Simulation summary

## copper dialuminide (I4/mcm), Ga randomly substituted for Al, 24.8 per 100 lattice sites, or 37% of the Al sites, atoms at rest, averaged over directions
LDA + Kubo-Greenwood on PBEsol geometries results
remark: may be somewhat high, as the method gives the perfect crystal a resistivity too
residual resistivity: 3.9 μΩ cm
residual resistivity per defect concentration: 0.16 μΩ cm per % of sites

## Y₂O₃ in non-crystalline form, reaction Y-O + H2 → Y-H + H-O of one molecule with one Y-O bond, at one 2.32 Å bond picked for a low transition state, with the attacked Y bonded to 6 O, and the leaving O to 3 Y at angles of 96° and 131° to the bond, in the product
r2SCAN+rVV10 results
remark: a learned potential made the glass; other bonds change too
Bader charge of the attacked Y: 2.16 e
Bader charge of the leaving O: -1.42 e
Bader charge of the molecule's attacking H: -0.63 e
Bader charge of the transferred H: 0.55 e

## wurtzite gallium(III) nitride (P6₃mc), Sc-vacancy pair (Sc(Ga)–Vac(Ga)), charge 0, spin 3/2, about Cs symmetry, nucleus: Ga with 4 N at 1.93 to 1.94 Å, 1.94 Å from the atom with the most spin, mean of 2 alike
DD-PBE0 on HSE06 geometries results
quadrupole coupling eQVzz/h of ⁶⁹Ga: 7.91 MHz
net spin on the atom (in its Voronoi cell): -0.001 electrons

## zinc-blende gallium(III) arsenide (F4̄3m), Si-vacancy pair (Si(As)–Vac(As)), net spin 0 μB at charge 0 and 1 μB at charge -1
r²SCAN results
remark: one charge is never the lowest (negative U); such values missed their lab check
emission width at 0 K (hole capture at charge -1): 0.12 eV

## amorphous In-Ga oxide (In:Ga = 1:5), O atom (bonded to 3 Ga; 3.24 Å from the defect) at an O vacancy (charge +2; the missing O was bonded to 3 Ga; nearest metals Ga at 1.6 Å, Ga at 2.4 Å, Ga at 3.1 Å, In at 3.3 Å and Ga at 3.6 Å)
HSE06 on r2SCAN geometries results
remark: such values missed their lab check; a learned potential made the glass; includes a lasting rearrangement of the glass
quadrupole coupling C_Q of ¹⁷O: 6.63 MHz

## N2 adsorbed on Rh(111) precovered with 1.9 (Cp) per nm², 1.57 nm² cell
optB88-vdW//rev-vdW-DF2 results
remark: the same calculation in rev-vdW-DF2 missed its lab check on clean surfaces; the clean surface's cell may differ in width
change in adsorption energy from the clean surface (positive if weaker): -0.01 eV

## unmodified α-Al₂O₃(0001) surface, etch step CF4(g) → CF2 (on 1 O) + 2 F (each on 1 Al), with the surface's O-Al formed, and O-Al parted (CF4 breaking its C-F bond), 1.37 nm² cell
RPBE//r2SCAN+rVV10 results
remark: not checked against measurements
activation barrier (from the adsorbed state): 1.73 eV
transition-state energy (relative to the separated reactants): 1.86 eV
reverse barrier: 3.86 eV
overall barrier (largest rise from any state to a later one): 1.86 eV

## diffusion of hydrogen along the Σ3 (111)[11̄0] symmetrical tilt grain boundary in body-centered cubic tungsten
r²SCAN results
remark: this method missed its lab check
energy of the substitutional H above the most stable state of H there: 1.62 eV
energy of the interstitial H above the most stable state of H there: 0.00 eV